A C atom (in C8H17N2Ni; bonded to H, N and 2 C; C-N 1.46 Å, C-C 1.52 to 1.53 Å) of the adsorbed product of the step O-H* + Ni(iPr-amd)2 → O-Ni(iPr-amd)* + HiPr-amd (iPr-amd = N,N'-diisopropylacetamidinato) on (101) surface of α-cristobalite SiO₂ with a single-silanol density of 4.9 nm⁻² (coverage 0.61 per nm²) was studied in r2SCAN+rVV10 (remark: the product may have lower forms), where its interatomic distance between bonded C and H atoms equals 1.10 Å and its vertical position with respect to the top non-H surface atom prior to adsorption equals 2.9 Å.